Simulation summary

LDA predicts that a Sn_{Ag} center (site 1 of 2) in 4H-Ag in P6_3/mmc (sublattice concentration 1/36) (remark: doubtful: it includes the strain energy of another functional's geometry) has a substitution energy E_sub of -0.4 eV.

vdW-DF-cx gives a W_{Ge} center in MgGeO3 ilmenite (sublattice concentration 1/8) (remark: doubtful: it includes the strain energy of another functional's geometry) a substitution energy E_sub of 1.0 eV.

r2SCAN gives P substituting for S (next to 2 S) in NaTlS3 in Cm (1 in 18) a substitution energy E_sub of 0.0 eV.

LDA predicts that a C_{Ge} center in ordered Sn0.125Ge0.125Si0.75 in Pmm2 (sublattice concentration 1/4) (remark: doubtful: it includes the strain energy of another functional's geometry) has a substitution energy E_sub of 1.6 eV.

PBEsol gives a Co_{Ni} center in Rb3NiO2 in P4_2/mnm (sublattice concentration 1/4) a substitution energy E_sub of -0.2 eV.

MACE-MPA-0 (machine-learned potential) predicts that a C_{N} center in SrCa2ZnN in Pmmm (sublattice concentration 1/6) has a substitution energy E_sub of 3.1 eV.

MACE-MPA-0 (machine-learned potential) gives Mn substituting for Ti in L12 TiIr3 in Pm-3m (1 in 8) a substitution energy E_sub of 2.4 eV.

PBEsol predicts that an Ag_{Al} center in AlSb (sublattice concentration 1/27) (remark: doubtful) has a substitution energy E_sub of 1.5 eV.

r2SCAN predicts that an Ir_{Pt} center (4-fold site) in Ca2Pt3PdAl4 in P-4m2 (sublattice concentration 1/12) has a substitution energy E_sub of 0.6 eV.

r2SCAN predicts that a Ti_{Ta} center in Zr2TaMoC4 in P1 (sublattice concentration 1/4) (remark: doubtful: the cells may differ in a second way, such as a distortion that only some of them made, so their differences needn't come from the stated change) has a substitution energy E_sub of -0.5 eV.

r2SCAN gives a Cu_{Ni} center in MnNiZn6 in P4/mmm (sublattice concentration 1/4) a substitution energy E_sub of 0.5 eV.

r2SCAN predicts that a Pb_{Sn} center in Li2Sn2Se3 in P-1 (sublattice concentration 1/10) (remark: doubtful: the cells may differ in a second way, such as a distortion that only some of them made, so their differences needn't come from the stated change) has a substitution energy E_sub of -0.5 eV.

r2SCAN+rVV10+SOC gives a Cu_{Mg} center in MgY2Rh in P4/mmm (sublattice concentration 1/8) (remark: doubtful: it includes the strain energy of another functional's geometry) a substitution energy E_sub of 0.2 eV.

vdW-DF2 predicts that a Ge_{Ga} center in NiGaF6 in R-3 (sublattice concentration 1/4) (remark: doubtful: it includes the strain energy of another functional's geometry) has a substitution energy E_sub of -0.8 eV.

r2SCAN predicts that Ge substituting for In (site 1 of 6) in In3N2As in P3m1 (1 in 18) has a substitution energy E_sub of -0.2 eV.

r2SCAN+D3(BJ)-ATM predicts that a N_{O} center in cubic antiperovskite Rb3AuO (sublattice concentration 1/7) (remark: doubtful: it includes the strain energy of another functional's geometry) has a substitution energy E_sub of 5.0 eV.

PBEsol predicts that Li substituting for Al in Ti2AlN in P63/mmc (1 in 8) has a substitution energy E_sub of 1.6 eV.

LDA gives Cd substituting for Ag in IrAgCu6 in P4/mmm (1 in 4) (remark: doubtful: it includes the strain energy of another functional's geometry) a substitution energy E_sub of -0.2 eV.

PET-OMat-S (machine-learned potential) predicts that Mg substituting for Ca in CaCu3Se3 in R-3 (1 in 4) has a substitution energy E_sub of 1.8 eV.

r2SCAN+SOC gives an Y_{Pd} center in Cu3Au-type PdCu3 (sublattice concentration 1/8) a substitution energy E_sub of 0.8 eV.

r2SCAN predicts that Hf substituting for Zr in ZrIrIn5 in P4/mmm (1 in 4) has a substitution energy E_sub of 0.7 eV.

optB88-vdW gives an As_{Se} center in Zn3Se2Te in I-4m2 (sublattice concentration 1/10) (remark: doubtful: it includes the strain energy of another functional's geometry) a substitution energy E_sub of 1.8 eV.

r2SCAN+D3(BJ) gives a Sn_{As} center in Rb5AgAs2 in R-3m (sublattice concentration 1/8) a substitution energy E_sub of 1.5 eV.

HSE06 gives Mn substituting for V in Nb2VAu2 in I4/mmm (1 in 5) a substitution energy E_sub of 1.8 eV.

r2SCAN predicts that a Sc_{Hf} center in HfTa5C6 in P-3m1 (sublattice concentration 1/4) (remark: doubtful) has a substitution energy E_sub of 0.0 eV.

PBEsol gives an As_{Mo} center in D019 MoCo3 in P6_3/mmc (sublattice concentration 1/6) a substitution energy E_sub of 0.5 eV.

BEEF-vdW gives Sn substituting for Te in chalcopyrite CuGaTe2 in I-42d (1 in 16) (remark: doubtful: it includes the strain energy of another functional's geometry) a substitution energy E_sub of 1.3 eV.

PBEsol predicts that a Cd_{Al} center (site 1 of 3) in Al3B3P4As2 in Cm (sublattice concentration 1/6) has a substitution energy E_sub of 1.2 eV.

r2SCAN+SOC predicts that a Bi_{Te} center (site 2 of 2) in ordered ZnS0.75Te0.25 in R3m (sublattice concentration 1/6) (remark: doubtful: it includes the strain energy of another functional's geometry) has a substitution energy E_sub of 1.8 eV.

r2SCAN gives a B_{C} center (next to 3 Mn and 3 Ti) in MnTi3C2As2 in P3m1 (sublattice concentration 1/8) a substitution energy E_sub of 0.3 eV.

GAM gives a Sb_{S} center (site 1 of 3) in hexagonal Ga2S3 (sublattice concentration 1/18) (remark: doubtful: it includes the strain energy of another functional's geometry) a substitution energy E_sub of 2.2 eV.

PBEsol gives Bi substituting for Co in TiCoSi in P-62m (1 in 9) a substitution energy E_sub of 3.8 eV.